DFT results

formula	symmetry	method	volume [Å^3/atom]
orthorhombic FeNi4	Immm, no. 71	MEAM (force field)	11.2